First-principles data

Fe3CoB4 [Pm], +1% uniaxial strain along [001] by PBEsol → density of states within about 0.2 eV of the Fermi energy 0.698 states/eV per atom, spin polarisation in the vicinity of the Fermi level -72.86 %, largest local magnetic moment (spin contribution) 1.223 μ_B, strain energy 0.497 meV atom⁻¹, uniaxial stress (+ tensile, − compressive) 2.314 GPa
orthorhombic Ti₂GeO [Cmmm, #65] by PBE+U → density of states within about 0.2 eV of the Fermi energy 0.393 states/eV per atom, Fermi-surface average of v_F 3.404 10⁵ m/s
trigonal Ga₂PSb [P3m1, #156], P = 3 GPa by LDA → density of states within about 0.2 eV of the Fermi energy 0.060 states/eV per atom
CaMnFeP2 [I-4m2], +2% biaxial strain in the (001) plane by PBE → density of states within about 0.2 eV of the Fermi energy 0.813 states/eV per atom, strain energy 9.655 meV atom⁻¹, average in-plane normal stress (+ tensile, − compressive) 5.305 GPa